{"compound": "Hf3GeO8", "space_group": "I-42m", "method": "r²SCAN (on a learned potential's structures, which DFT didn't relax again where its forces were small, with any size correction from that potential's own relaxations)", "migration energy Em for 3D diffusion of H_i [eV]": 1.037}
{"compound": "orthorhombic yttrium orthoscandate", "space_group": "Pnma, #62", "method": "r²SCAN (on a learned potential's structures, which DFT didn't relax again where its forces were small, with any size correction from that potential's own relaxations)", "remark": "here with no correction for the supercell's size", "migration energy Em for 3D diffusion of H_i [eV]": 0.605}
{"compound": "monoclinic La2FeGaO6", "space_group": "P21/c, #14", "system": "ion: H, by: interstitial, directions: 3", "method": "r²SCAN+U (on a learned potential's structures, which DFT didn't relax again where its forces were small, with any size correction from that potential's own relaxations)", "remark": "here with no correction for the supercell's size", "migration energy Em for 3D diffusion of H_i [eV]": 0.465}
{"compound": "Mn2Fe(PO4)3", "space_group": "Pm", "method": "r²SCAN+U (on a learned potential's structures, which DFT didn't relax again where its forces were small, with any size correction from that potential's own relaxations)", "migration energy Em for 3D diffusion of H_i [eV]": 1.111}
{"compound": "FeSn(BO3)2", "space_group": "R-3", "method": "r²SCAN+U (on a learned potential's structures, which DFT didn't relax again where its forces were small, with any size correction from that potential's own relaxations)", "migration energy Em for 3D diffusion of H_i [eV]": 0.866}
{"compound": "hexagonal Sc6CoTe2", "space_group": "P-62m, #189", "method": "r²SCAN (on a learned potential's structures, which DFT didn't relax again where its forces were small, with any size correction from that potential's own relaxations)", "migration energy Em for 3D diffusion of H_i [eV]": 1.367}
{"compound": "cubic praseodymium stannate", "space_group": "Fd-3m, #227", "method": "r²SCAN (on a learned potential's structures, which DFT didn't relax again where its forces were small, with any size correction from that potential's own relaxations)", "migration energy Em for 3D diffusion of H_i [eV]": 0.674}
{"compound": "tetragonal ordered Hf0.25Zr0.75O2", "space_group": "I-42m, #121", "method": "r²SCAN (on a learned potential's structures, which DFT didn't relax again where its forces were small, with any size correction from that potential's own relaxations)", "migration energy Em for 3D diffusion of H_i [eV]": 0.456}
{"compound": "MnSn(BO3)2", "space_group": "R-3", "method": "r²SCAN+U (on a learned potential's structures, which DFT didn't relax again where its forces were small, with any size correction from that potential's own relaxations)", "migration energy Em for 3D diffusion of H_i [eV]": 1.001}
{"compound": "YSc(BO3)2", "space_group": "R-3", "method": "r²SCAN (on a learned potential's structures, which DFT didn't relax again where its forces were small, with any size correction from that potential's own relaxations)", "migration energy Em for 3D diffusion of H_i [eV]": 1.019}
{"compound": "orthorhombic SrZn2O3", "space_group": "Immm, #71", "method": "r²SCAN (on a learned potential's structures, which DFT didn't relax again where its forces were small, with any size correction from that potential's own relaxations)", "migration energy Em for 3D diffusion of H_i [eV]": 1.033}
{"compound": "scheelite-type samarium orthoarsenate", "method": "r²SCAN (on a learned potential's structures, which DFT didn't relax again where its forces were small, with any size correction from that potential's own relaxations)", "migration energy Em for 3D diffusion of H_i [eV]": 0.437}